Compound, Space group, Functional, Result
BeCN2, R-3m, r2SCAN+rVV10, calculated density 2.53 g/cm3; decomposition energy ΔEd (compound minus competing phases) 325 meV atom⁻¹; cohesive energy 5.62 eV per atom
CrRh2O4, I41/amd, r2SCAN+U, heat of formation -1.19 eV per atom